Calculated properties

compound & symmetry & case & method & remark & result \\
\hline
V atom inserted into amorphous Ru$_{46}$W$_{28}$N$_{26}$ & - & relaxed from the largest voids, mean over sites & RPBE on r²SCAN geometries & the same calculation in r2SCAN missed its lab check; a learned potential made the glass; some hops end in hardly any well; the glass settled further at some sites; single hops understate the barrier to diffusion & E$_{m}$ of the easiest single hop 0.91 eV; dissolution energy at the saddle point of the lowest-barrier hop, relative to bulk V 0.27 eV \\
α-In$_{2}$Se$_{3}$-type monolayer In$_{2}$SeTe$_{2}$ (Se-In-Te-In-Te, bottom to top) & - & the polar form is the one with its fourfold metal below, in a form with sixfold metals and the middle anion off-centre, on its own relaxed lattice & r2SCAN meta-GGA & not checked against measurements; rough, as the gap is nearly or fully closed & energy relative to the polar phase 27.21 meV per 5-atom cell \\
HfO$_{2}$ (polar orthorhombic, Pca2_1) co-doped with Gd on 12.5% and Si on 6.25% of cation sites, with charge-compensating vacancies on 3.12% of the O sublattice & - & stress-free, one quasi-random Hf26Gd4Si2O62 cell & r²SCAN+rVV10 & the polar phase is strongly distorted & mean bond length of gadolinium atoms 2.318 Å; mean bond length of silicon atoms 1.660 Å \\
reaction Ni(tmeda)Cl2* → Ni(tmeda)Cl* + Cl* on Al-terminated NiAl(100) & - & tmeda: tetramethylethylenediamine & r²SCAN+rVV10//rev-vdW-DF2 & this method puts whole depositions too far uphill; may be bound too weakly, as this method favours another spin & reaction energy with each species adsorbed separately -0.29 eV \\
GaN & - & In-Ge pair (In$_{\mathrm{Ga}}$–Ge$_{\mathrm{Ga}}$), charge +1, atom: Ge with 4 N at 1.86 to 1.89 Å, part of the defect & r2SCAN meta-GGA & - & ground-state q$_{Bader}$(Ge) 2.03 e \\
Si & - & Cl-Bi pair (Cl$_{\mathrm{i}}$–Bi$_{\mathrm{Si}}$), net spin 1 μB at charge +1 and 0 μB at charge 0 & r2SCAN meta-GGA & it has rearranged away from the named sites; one charge is never the lowest (negative U); the pair isn't bound at some charges; this method missed its lab check & charge-state transition level (0/+) referenced to the VBM 0.23 eV; charge-state transition level (0/+) under the CBM 0.55 eV \\
Ta(NtBu)(NEt2)3 adsorbed on fluorinated β-Ga2O3(010), with 2.9 terminal F and 8.7 bridging F per nm² & - & coverage 0.49 per nm², intact & rev-vdW-DF2//r²SCAN+rVV10 & not checked against measurements; the surface is metastable, as it has a lower form & E$_{ads}$ (negative for stable adsorption) -2.55 eV \\
diamond-cubic Ge & Fd-3m & P on Ge's site next to P on Ge's site, net spin 0 μB at charge +2 and 1 μB at charge +1 & r²SCAN + one-dimensional multiphonon theory with HSE06 coupling & the pair isn't bound at some charges; one charge would lose its carrier to a band; the carrier changes its orbital on the way; from an extrapolated curve; near or past the s-wave limit, so it only shows fast capture; such values missed their lab check badly, and real capture can be far faster & electron capture cross-section σ$_{n}$ at 300 K via direct multiphonon emission, defect charge q = +2 before capture 2e-13 cm² \\
pseudomorphic Al$_{0.25}$Ga$_{0.75}$N/GaN(0001) & - & Al atom (bonded to 3 N at 1.85 to 1.86 Å; 2.0 Å from the defect's centre; 3.5 Å into the Al0.25Ga0.75N from the interface at the N face (000-1) of GaN) at an N vacancy (charge +1; 4.1 Å into the Al0.25Ga0.75N from the interface at the N face (000-1) of GaN) in a stack & PBEsol ΔSCF on HSE06 geometries & atoms' shifts narrowly missed their lab check; one small model of the interface; the alloy is an ordered stand-in; the frozen core made Al's shifts 12% off in test molecules & E$_{B}$(Al 2p, with defect) − E$_{B}$(Al 2p, same atom without defect) 0.72 eV; initial-state part of the defect-induced Al 2p BE shift (same atom, with vs. without the defect) 1.06 eV; core-hole screening contribution to the Al 2p shift with respect to the same atom in the absence of the defect -0.34 eV \\
bare anatase TiO2(101) & - & Si atom (bonded to 3 H and N; one of 3 alike) of intact adsorbed trisilylamine, coverage 0.86 per nm² & PBEsol ΔSCF on r²SCAN+rVV10 geometries & not checked against measurements; at best metastable, as a reacted form is lower & Si 2p3/2 CLS (reference: Si bonded to 3 H and N in SiH$_{3}$(NSi$_{2}$H$_{6}$) gas) -0.39 eV \\
baddeleyite-type HfO$_{2}$ & - & vacancy-Nb pair (V$_{\mathrm{O}}$–Nb$_{\mathrm{Hf}}$), in its lowest form at each charge & HSE06 hybrid DFT & the supercell may bias an open shell's anisotropy; not checked against measurements & (+1/0) charge transition level above the VBM at -1.5% hydrostatic volume change 3.905 eV; (+1/0) charge transition level above the VBM at +1.5% hydrostatic volume change 3.866 eV; defect level E(+1/0) − E$_{v}$, (001) biaxial strain of -2% 4.047 eV; defect level E(+1/0) − E$_{v}$, (001) biaxial strain of +2% 3.774 eV; Fermi level above E$_{V}$ at which the stable charge state changes between +1 and 0, at -1% strain under uniaxial stress along [100] 3.921 eV; Fermi level above E$_{V}$ at which the stable charge state changes between +1 and 0, at +1% strain under uniaxial stress along [100] 3.835 eV \\
theta-Al$_{2}$O$_{3}$ & - & Mg-Ga pair (Mg$_{\mathrm{Al}}$–Ga$_{\mathrm{Al}}$), charge 0, spin 1/2, on the Al site with 4 O at a mean 1.77 Å and the Al site with 6 O at a mean 1.93 Å, about C1 symmetry, nucleus: O with 2 Al at 1.72 to 1.73 Å and 1 Mg at 1.96 Å, 2.87 Å from the atom with the most spin & DD-PBE0 on HSE06 geometries & HSE06, which gave the structure, may spread the hole too far & isotropic part of the ¹⁷O hyperfine tensor -4.91 MHz; A$_{dip}$(¹⁷O) (A∥ = A$_{iso}$ + 2A_dip) -4.28 MHz; C$_{Q}$(¹⁷O) 3.14 MHz; Voronoi spin population of the atom 0.022 electrons \\
bare, distorted (100) surface of cubic TaN & - & surface Ta atom (bonded to 5 N, and to 2 C of the adsorbate; 0.6 Å below the adsorbate-free surface's top heavy atom) beside intact adsorbed MgCp2, coverage 0.65 per nm² & PBEsol ΔSCF on r²SCAN+rVV10 geometries & its lab check passed, but had no case like this; the thin slab distorts; the surface is metastable, as it has a lower form; partly dissociated, with a bond stretched by over 18%; the slab is probably too thin, so it may be 0.4 eV off & Ta 4f7/2 binding energy shift relative to the substrate peak -0.14 eV \\
4H-SiC & P6$_{3}$mc, hexagonal & H-Ti pair (H$_{\mathrm{i}}$–Ti$_{\mathrm{Si}}$), 4H polytype, charge 0, spin 1/2, on the quasi-cubic site of Si, about Cs symmetry, nucleus: Ti with 1 H at 1.78 Å and 5 C at 1.98 to 2.55 Å, part of the defect and with the most spin & PBEsol on HSE06 geometries & not checked against measurements; this charge is never the stable one & quadrupole coupling constant eQV_zz/h for titanium-47 62.7 MHz \\
amorphous In-Zn-O with In:Zn = 1:3 & - & O atom (bonded to 1 In and 3 Zn at 1.94 to 2.15 Å), defect-free, quenched sample 6 & r2SCAN meta-GGA & such values missed their lab check; a learned potential made the glass & nuclear quadrupole coupling constant C_Q of ¹⁷O -2.15 MHz; asymmetry parameter η of the electric field gradient tensor 0.80 \\
HfC & Fm-3m & cleavage on the (111) plane, cut between atomic planes 1.34 Å apart, with Hf outermost on one side and C on the other & r2SCAN meta-GGA & not checked against measurements; r2SCAN probably overstates the clean faces' magnetism & rigid W$_{sep}$ (both faces together, unrelaxed) 11.48 J/m2; maximum traction under rigid separation 74.4 GPa; separation δ at maximum traction 0.68 Å; unrelaxed work of separation per bond broken 2.23 eV \\
added argon atom in amorphous Ti$_{35}$Si$_{22}$N$_{43}$ & - & mean over cells, without zero-point energy & r2SCAN meta-GGA & not checked against measurements; leaves out a cell with no converged saddle; for H in metallic glasses such barriers are mostly above the measured ones; a learned potential made the glass & apparent activation energy of Ar permeation per atom, gas-phase reference 7.53 eV \\
amorphous In-Ga-Zn-O (In:Ga:Zn = 1:4:1) & - & In atom (with a share of the trapped electrons; neighbours O at 2.21, 2.22, 2.24 and 2.29 Å; nearest metal Ga at 2.71 Å; 1.19 Å from the defect) at an O vacancy (charge 0; the missing O was bonded to 1 In and 2 Ga; nearest metals In at 1.2 Å, Ga at 1.6 Å, Ga at 3.2 Å, Ga at 3.3 Å and Ga at 3.4 Å) & r2SCAN meta-GGA & a learned potential made the glass; includes a lasting rearrangement of the glass & increase in s-electron count within the atomic sphere relative to the same atom without the defect 0.13 \\
amorphous Ga-Zn-O with Ga:Zn = 1:1 & - & O atom (bonded to 1 Ga and 2 Zn; 3.42 Å from the defect) at an O vacancy (charge +2; the missing O was bonded to 1 Ga and 3 Zn; nearest metals Ga at 2.2 Å, Zn at 2.7 Å, Zn at 2.8 Å, Zn at 2.8 Å and Zn at 3.1 Å) & HSE06 on r²SCAN geometries & such values missed their lab check; a learned potential made the glass; includes a lasting rearrangement of the glass & nuclear quadrupole coupling constant C_Q of ¹⁷O 3.78 MHz \\
gas-phase reaction Ru(cymene) + C6H5OH → RuH(OC6H5)(cymene) & - & second reactant: a molecular model of a phenolic hydroxyl; surface modeled: an oxidised carbon mask, or a resist; cymene: p-cymene & r²SCAN-D4//ωB97X-D3(BJ) (ωB97X-V for some structures) & not checked against measurements; the new group bends back onto the metal, which a surface may not allow & ΔH of reaction at 298 K -234.6 kJ mol⁻¹ \\
Al on Ga's site with added F near the interface of amorphous SiO2 on amorphous InGaZnO4 (model 2) & - & 6.4 Å into the amorphous InGaZnO4 from interface 1 & HSE06 hybrid DFT & one site in one model; includes a wider rearrangement of the stack; an unsure charge correction; not checked against measurements & E$_{b}$ (positive if bound) vs. interstitial F 7.0 Å into amorphous InGaZnO$_{4}$, E$_{F}$ at the valence band maximum of amorphous InGaZnO$_{4}$ 4.36 eV \\
gas-phase dissociative ionization e⁻ + Cr(CO)4(SMe2) → Cr(CO)3(SMe2)⁺ + CO + 2 e⁻ & - & - & ωB97M-V//ωB97X-D3(BJ) & not checked against measurements; far from the other functionals; a ground state's spin is unsure & thermochemical reaction threshold ΔE(0 K) 7.07 eV \\
one Ar atom on free-standing graphene with a trivacancy & - & - & r²SCAN+rVV10 & r2SCAN+rVV10 missed its lab check on the few such cases measured; assumes that the spin changes freely & permeation barrier from the physisorbed state 4.82 eV \\
amorphous In-Ga-O with In:Ga = 2:1 & - & In atom (bonded to 6 O; to 5 O without the defect; 3.71 Å from the defect) at an O vacancy holding two H (charge 0; as two H on metals; the missing O was bonded to 2 In and 1 Ga; nearest metals Ga at 1.9 Å, In at 2.0 Å, In at 2.1 Å, In at 3.4 Å and In at 3.8 Å) & HSE06 on r²SCAN geometries & such values missed their lab check, which had only other elements; a learned potential made the glass; the structure isn't a minimum in HSE06; includes a lasting rearrangement of the glass & ¹¹⁵In quadrupole coupling C_Q (eQV_zz/h) 393 MHz \\
AlTi$_{2}$C & P6$_{3}$/mmc, hexagonal & V_C–P complex, P next to 6 Ti & RPBE on rescaled r²SCAN geometries & not checked against measurements & vacancy trapping energy of interstitial phosphorus neglecting zero-point energy (positive when trapping is favorable) 1.68 eV; P–vacancy binding energy (relative to interstitial P, positive for attraction, with r2SCAN ZPE correction) 1.65 eV \\
GaAlSb2 & P-4m2 & Ir on Ga's site, an ordered alloy, with the pure elements as reservoirs & HSE06 hybrid DFT & a lower state may be missing; a hybrid suits this metal reservoir poorly; not checked against measurements & formation energy ΔE$_{f}$ with the Fermi level at the center of the bandgap 2.12 eV; q minimizing the formation energy E$_{f}$(q) at E$_{F}$ = E$_{g}$/2 above the VBM 0.00 e; formation energy in the +1 charge state with the Fermi level at the valence band maximum 1.82 eV; formation energy in the 0 charge state with the Fermi level at the valence band maximum 2.12 eV \\
NbSi2 & P6222 & Pd on Si's site & RPBE on r²SCAN geometries & not checked against measurements & heat of solution of palladium (references: bulk Pd and bulk Si) 1.01 eV \\
GaAs & - & Sb replacing Ga (Sb$_{\mathrm{Ga}}$), in its lowest form at each charge & DD-r²SCAN & - & elastic dipole P at charge +1, Fermi level at the valence band maximum, with P$_{ij}$ = P δ$_{ij}$ (positive for expansion of the host) 8.6 eV \\
AlRu & Pm-3m, cubic & interstitial I atom (I$_{\mathrm{i}}$), I takes a site of Al and pushes that atom out, under 1 bar of I2, if no compound forms & r²SCAN+rVV10 on rescaled r²SCAN geometries & not checked against measurements; the lowest interstitial has a host atom off its site, which may take a high barrier to reach; the small cell strains the interstitial, raising its energy & common logarithm of the equilibrium I-to-host atom ratio in solid solution at 100 °C -114.9; common logarithm of the equilibrium I-to-host atom ratio in solid solution at 400 °C -65.5; common logarithm of the equilibrium I-to-host atom ratio in solid solution at 800 °C -42.5 \\
amorphous In-Ga-Zn-O (In:Ga:Zn = 3:1:1) & - & O atom (bonded to 2 In, 1 Ga and 1 Zn; 3.54 Å from the defect) at an O vacancy (charge +2; the missing O was bonded to 2 In and 2 Zn; nearest metals Zn at 2.1 Å, In at 2.2 Å, In at 2.4 Å, Zn at 3.1 Å and In at 3.8 Å) & LAK on r²SCAN geometries & such values missed their lab check; a learned potential made the glass & nuclear quadrupole coupling constant C_Q of ¹⁷O 1.05 MHz \\
a 4-atom Co cluster on bare CoSi2(111), ending in a Si-Co-Si trilayer & - & lowest form found, unreacted with the surface & r²SCAN+rVV10 & this method missed its lab check; the flat form isn't level & −E$_{form}$ per atom of the adsorbed cluster, relative to isolated adatoms (positive = stable) -0.52 eV; E$_{detach}$ (one atom to an isolated adatom) -0.31 eV; per-atom atomisation energy of the adsorbed cluster into gas-phase atoms, leaving the clean slab 5.00 eV; splitting energy into 2-atom + 2-atom adsorbed clusters 1.21 eV \\
the reaction Ni(CH2CHCH2)(Cp)* → Ni(CH2CHCH)(Cp)* + H* on Ni/Si-terminated NiSi(111) precovered with 7.8 Ni per nm² & - & 1.16 nm² cell & RPBE//rev-vdW-DF2 & the barrier may be far too high, as the path may not begin at the reactant's lowest pose & transition-state energy relative to the gas-phase reactant -0.73 eV \\